Simulation summary

Zn2SnSiN4 (Pc); MACE-MPA-0 (machine-learned potential); incompressibility 153 GPa
Sc2SeTe2 (P-6m2), neutral Se-on-Te antisite defect (SeTe), cell size N_atoms = 35; GGA-PBE (remark: doubtful); DOS within ~0.4 eV of E_F 0.118 states/eV per atom
rutile HfO2 (P42/mnm), N substituting for O, 1 in 16; r²SCAN; total spin moment m_s of the cell 1 μB; largest local magnetic moment (spin contribution) 0.547 μB
W4GeSi7 (Amm2), Si-site As (AsSi) (site 3 of 5), 1 out of 14; GGA-PBE; substitution energy 1.14 eV
zinc-blende indium(III) nitride, In-site Ge (GeIn), 1 out of 16; GGA-PBEsol; lattice constant a 4.962 angstrom; average bond length at the dopant site (4 nearest neighbors) 1.912 angstrom; atomic volume change ΔΩ/Ω_0 -1.645 %
Si6Ge3CSn2 (Cm); GGA-PBE; E_form 0.27 eV atom⁻¹
BaNbS3 (P6_3/mmc); LAK (remark: doubtful: the average over energy may be far from the value at the Fermi level itself, and can even change the other way); DOS within ~0.4 eV of E_F 0.370 states/eV per atom
BaHgO2 (R-3m), (11-20) slab, film thickness 8.4 Å; PBEsol+D3(BJ); specific surface energy 0.70 J/m²
FePtNi (P3m1); EAM (force field); elastic stiffness coefficient c44 44.55 GPa; Poisson's ratio ν_H in the Hill approximation 0.372; longitudinal sound velocity v_l (polycrystalline) 4.066 km s⁻¹; speed of sound (shear waves, polycrystal) 1.836 km s⁻¹; Debye temperature from elastic wave velocities 268.2 K
Cu2Sb-type manganese aluminum germanide (P4/nmm), (100) slab, film thickness 5.8 Å; LDA; vacuum work function 4.62 eV
Pb3SnI8 (P2/m); PET-MAD-S 1.6+D3(BJ) (machine-learned potential); incompressibility 13 GPa
D022-TiGa3, (100) slab, film thickness 7.5 Å; LDA; vacuum work function 4.63 eV